Computed values

Compound & Case & Method & Remark & Total IR intensity of their stretching modes before the reaction step (electric field normal to the surface) [km/mol] \\
\hline
H-terminated Si(110) (one H per surface Si atom) & cell's unreacted Si-H bonds (9, held in place) around the step Si-H* + SiMe3(NMe2) → Si-SiMe3* + HNMe2, cell area 1.3 nm² & PBEsol Born charges & not checked against measurements; rough, from few k-points & 71 \\